Computed values

Task: estimate the GGA-PBEsol result for Ru3Pt2Ni3 (P4mm).
Answer: mean density of states in a window of roughly ±0.2 eV centred on EF 1.293 states/eV per atom

Task: estimate the GGA-PBE result for orthorhombic NiCo₂Fe₃ (No. 65) ([010] axis strained uniaxially by -1%).
Answer: mean density of states in a window of roughly ±0.2 eV centred on EF 0.948 states/eV per atom, spin polarization near EF -72.13 %, highest spin magnetic moment among all atomic sites 2.731 Bohr magnetons, strain energy 0.137 meV per atom and applied uniaxial stress (σ > 0 for tension) -0.945 GPa

Q: What does r²SCAN give for tetragonal lanthanum dicarbide?
A: The mean density of states in a window of roughly ±0.2 eV centred on EF is 0.322 states/eV per atom and the Fermi-surface average of vF is 7.556 10⁵ m/s.

Q: What does GGA-PBE give for B2 rhodium aluminide?
A: The mean density of states in a window of roughly ±0.2 eV centred on EF is 0.286 states/eV per atom and the Fermi-surface average of vF is 5.455 10⁵ m/s.